At the rev-vdW-DF2 level, a sheet of WTe$_{2}$ (two layers, turned 180°, Te over W) shows an electron affinity of 3.8 eV. According to HSE06@PBE, a sheet of WS$_{2}$ (two layers, turned 180°, S over S) has an electron affinity of 3.5 eV. At the PBE+D3 level, a sheet of InS shows an electron affinity of 4.6 eV. According to PBE+rVV10L+U, a sheet of MnBi2Te4 (two layers, parallel, Te over Te) has an electron affinity of 4.0 eV. At the HSE06@PBE level, a sheet of PbBr$_{2}$ (two layers, parallel, Br over a deeper Br) shows an electron affinity of 4.0 eV. At the HSE06 level, a sheet of WSSe (two layers, turned 180°, Se over S) (remark: doubtful) shows an electron affinity of 4.5 eV. At the r2SCAN+D3(BJ) level, a sheet of ordered GaSe$_{0.5}$S$_{0.5}$ (remark: doubtful) shows an electron affinity of 3.5 eV. At the PBE+D3(BJ) level, a sheet of GaSe shows an electron affinity of 3.8 eV. According to HSE06, a sheet of ordered AlSe$_{0.5}$S$_{0.5}$ (two layers, turned 180°, Se over S) (remark: doubtful) has an electron affinity of 3.9 eV. At the LDA level, a sheet of ZrSSe (remark: doubtful) shows an electron affinity of 5.4 eV. At the r2SCAN level, a sheet of MoSTe (two layers, turned 180°, S over Mo) (remark: doubtful) shows an electron affinity of 3.3 eV. At the r2SCAN+rVV10 level, a sheet of BiSbSe3 (two layers, turned 180°, Se over Se) (remark: doubtful) shows an electron affinity of 4.9 eV.